Simulation summary

crystal	symmetry	system	theory	remark	result	observed
Na2O	Fm-3m	-1% uniaxial strain along [001]	PBEsol	doubtful	hole mass (harmonic mean over directions) 1.302 m_e	-
zinc-blende SiC	-	biaxially strained by -3.6% in the (001) plane, cell otherwise fixed	GFN1-xTB (tight binding)	doubtful	hole mass (harmonic mean over directions) 0.749 m_e	unstrained SiC (3C, F-43m): hole mass = 0.45 m_e
BeZnS₂	P4̄m2	uniaxially strained by +1% along [100], zero transverse strain	PBEsol	-	hole mass (harmonic mean over directions) 0.433 m_e; energy relative to the unstrained cell 0.528 meV/atom; uniaxial stress, positive in tension 1.526 GPa	-
hexagonal Li3P	P63/mmc	-	PBEsol	-	hole mass (harmonic mean over directions) 0.651 m_e; shear modulus (Hill average) 35.73 GPa; Young's modulus (Hill average) 83.18 GPa; elastic constant C11 102.9 GPa; elastic constant C12 22.34 GPa	-
ordered Ga₀.₅Al₀.₅P	P3m1	-	PBE+D3(BJ)+SOC	-	hole mass (harmonic mean over directions) 0.372 m_e	-
BN	F-43m	-2% biaxial strain in the (110) plane	PBEsol	-	hole mass (harmonic mean over directions) 0.522 m_e; energy relative to the unstrained cell 16.08 meV/atom; mean in-plane stress, positive in tension -22.19 GPa	-
zinc-blende AlAs	-	biaxially strained by +2% in the (111) plane, cell otherwise fixed	MS2	-	hole mass (harmonic mean over directions) 0.275 m_e; energy relative to the unstrained cell 10.56 meV/atom; mean in-plane stress, positive in tension 3.547 GPa	-
MgZn₂Se₂Te	P3m1	lattice parameters set to CdZn₂Se₂Te values	PBE+D3(BJ)	-	hole mass (harmonic mean over directions) 0.245 m_e	-
NaCl-type SrS	-	+1.5% (001) biaxial strain	r²SCAN	-	hole mass (harmonic mean over directions) 0.571 m_e; energy relative to the unstrained cell 4.544 meV/atom; mean in-plane stress, positive in tension 1.793 GPa	-
CuGaS₂	R3̄m	-	vdW-DF-cx	-	hole mass (harmonic mean over directions) 0.618 m_e	CuGaS2 (phase not stated): hole mass = 0.69 m_e (average)
K₄ClF₃	Pm3̄m	-	PBEsol	doubtful	hole mass (harmonic mean over directions) 2.664 m_e	-
AgAlTe2	I-42d	-	optB88-vdW	-	hole mass (harmonic mean over directions) 0.255 m_e	-
2H-SnS₂	P3̄m1	-	r2SCAN+rVV10	-	hole mass (harmonic mean over directions) 1.335 m_e	-
cubic spinel ZnAl₂S₄	-	-	r²SCAN	-	hole mass (harmonic mean over directions) 0.613 m_e	-
ZnO	F4̄3m	pressure: 6 GPa	PBEsol	-	hole mass (harmonic mean over directions) 0.371 m_e; shear modulus (Hill average) 33.38 GPa; Young's modulus (Hill average) 94.09 GPa; elastic constant C11 193.1 GPa; elastic constant C12 163.2 GPa	ZnO (P63mc) at ambient pressure: Young's modulus = 127 GPa (ceramic, 298 K, extrapolated to zero porosity); ZnO (wurtzite, P63mc) at ambient pressure: hole mass = 0.58 m_e; ZnO (zincite, P63mc) at ambient pressure: shear modulus = 46.8 GPa (298 K, isotropic average)
GaB2N2P	I-4m2	-	r2SCAN+rVV10	-	hole mass (harmonic mean over directions) 0.340 m_e	-